Computed values

heavily C-doped GaAlAs<sub>2</sub> (P-4m2) with 3.12% substitution on the Al sublattice (3.4×10²⁰ cm⁻³), chemically ordered alloy, periodic neutral impurities, r2SCAN lattice of the undoped host, spin-orbit coupling neglected by DFT (r2SCAN) (remark: not checked against measurements; one dopant per cell can't show mixed charge states) → number of free carriers per dopant in the host's bands 0.00
β-gallium sesquioxide, V<sub>O</sub>–Al<sub>Ga</sub>, O site with 3 Ga neighbours at a mean 1.91 Å and Ga site with 6 O neighbours at a mean 2.00 Å, magnetic moment 1 μ_B at q = +1 and 0 μ_B at q = 0, metastable configuration at q = 0 by HISS (remark: one charge is never the lowest (negative U); the pair isn't bound at some charges; such values missed their lab check) → vertical emission energy if radiative (electron capture at charge +1) 0.36 eV, vertical photoionization energy (electron release from charge 0) 4.04 eV
yttrium segregated at the Mo(110)∥TiN(001) coincidence interface, areal solute density 1/0.84 nm⁻², commensurate 12:10 surface cells, θ = 26.2°, ε(TiN) = -1.9%, -4.1% by DFT-PBEsol (remark: the same calculation in r2SCAN missed its lab check; an idealized interface, with no sites tried inside the TiN; the fracture surfaces are metastable) → Rice-Wang change in the work of separation per solute atom (negative if embrittling) (solute on the Mo fracture surface) -1.65 eV
gaseous P(NEtMe)2(OH), name: bis(ethylmethylamino)(hydroxy)phosphine by binary-encounter-Bethe (BEB) theory on Hartree-Fock orbitals with an ωB97M-V threshold (remark: not checked against measurements) → total electron-impact ionization cross section at 50 eV 23.3 Å², total electron-impact ionization cross section at 70 eV 25.0 Å², total electron-impact ionization cross section at 100 eV 24.6 Å², total electron-impact ionization cross section at 200 eV 19.7 Å², total electron-impact ionization cross section at 500 eV 11.6 Å², total electron-impact ionization cross section at 1000 eV 7.07 Å²